DFT results

a TlCu₃Sc₂S₅(041) slab (Cmcm) was studied in DFT-r2SCAN, where its γ_surf equals 0.49 J/m^2.